First-principles data

monoclinic TaBiBa₂O₆ | AM05 (remark: doubtful: it includes the strain energy of another functional's geometry) | structural energy difference relative to the Fm3̄m form: -17.80 meV atom⁻¹
orthorhombic Mg₂Ge (dimagnesium germanide) [Pnma] | MACE-MPA-0 (machine-learned potential) | structural energy difference relative to the Fm3̄m form: 60.41 meV atom⁻¹
K3AlF6 [R-3] | PBEsol | structural energy difference relative to the Fm3̄m form: -15.18 meV atom⁻¹
tetragonal Cs₂SnCl₆ (cesium hexachlorostannate(IV)) [I4/mmm], P4/mnc starting geometry | PET-MAD-S 1.6 (machine-learned potential) | structural energy difference relative to the Fm3̄m form: 0.02 meV atom⁻¹
PtPdSi2 [R3m] | LDA (VWN) (remark: doubtful: it includes the strain energy of another functional's geometry) | structural energy difference relative to the Fm3̄m form: -24.20 meV atom⁻¹
double perovskite RuLuBa₂O₆, R3̄ starting geometry | MACE-MPA-0 (machine-learned potential) (remark: not the ground state) | structural energy difference relative to the Fm3̄m form: 0.00 meV atom⁻¹
tetragonal Al₂NiPt [I4̄m2] | SevenNet-0 (machine-learned potential) | structural energy difference relative to the Fm3̄m form: 62.81 meV atom⁻¹